| compound | space group | theory | result |
|---|---|---|---|
| Ag3AsSe4 | Pmn21, orthorhombic | r2SCAN + SOC | r2SCAN-calculated gap including spin-orbit effects 0.35 eV |
| lithium cerium protactinium sulfide Li3Ce3PaS8 | R-3m, rhombohedral | DFT (r2SCAN) | average volume per atom 24.1 Å3/atom |
| SiTe2 | P21/c, monoclinic | r2SCAN+rVV10 | mean Bader effective charge Q_B of Si 0.85 e; mean Bader effective charge Q_B of Te -0.42 e |
| BaAu2Ga5 intermetallic | Immm, orthorhombic | DFT (r2SCAN) | absorptive part of the interband relative permittivity at 3 eV 13; absorptive part of the interband relative permittivity at 5 eV 4.4 |